{"compound": "InN6Sc5", "space_group": "P2/m, No. 10", "method": "PBE", "cell parameter a [Å]": 5.567, "unit-cell edge length b [Å]": 3.219, "lattice constant c [Å]": 7.863, "density ρ [g cm⁻³]": 4.993, "⟨dNN⟩ [Å]": 2.246, "∠(a, c) of the conventional cell [degrees]": 90.29}
{"compound": "As2NiSn", "space_group": "R3m, No. 160", "system": "uniaxial strain ∥ [11-20]: -1%", "method": "PBE", "cell parameter a [Å]": 3.993, "lattice constant c [Å]": 20.53, "density ρ [g cm⁻³]": 5.794, "⟨dNN⟩ [Å]": 2.409, "shortest Ni nearest-neighbour distance [Å]": 2.317, "maximum first-shell bond length around nickel [Å]": 2.352}
{"compound": "cuprous oxide", "space_group": "Pn-3m, No. 224", "system": "uniaxial strain ∥ [111]: +1%", "lab value": "unstrained Cu2O (cubic, Pn-3m): a = 4.26 Å; unstrained Cu2O (cuprite, Pn-3m): density 6.14 g/cm³ (298 K, specific gravity)", "method": "PBEsol", "cell parameter a [Å]": 4.233, "density ρ [g cm⁻³]": 6.268, "⟨dNN⟩ [Å]": 1.833, "shortest O nearest-neighbour distance [Å]": 1.833, "maximum first-shell bond length around oxygen [Å]": 1.834, "average lateral strain [%]": -0.484}
{"compound": "Ge2Ni3PdSi2", "space_group": "Pm, No. 6", "method": "PBE", "cell parameter a [Å]": 5.397, "unit-cell edge length b [Å]": 3.445, "lattice constant c [Å]": 5.908, "density ρ [g cm⁻³]": 7.316, "⟨dNN⟩ [Å]": 2.349, "∠(a, c) of the conventional cell [degrees]": 90.50}